With MVS, we obtain for BaPt2In in R-3m, No. 166 a density of states within about 0.2 eV of the Fermi level of 0.420 states/eV per atom and a mean Fermi velocity of 5.714 10⁵ m/s.